First-principles data

## tetragonal HfVPt6 (P4/mmm, tetragonal)
r²SCAN results
absorption cross section per unit volume of a small sphere in water from 400 to 700 nm: 7.9 μm²/μm³
absorption cross section per unit volume of a small sphere in water from 700 to 1350 nm: 3.2 μm²/μm³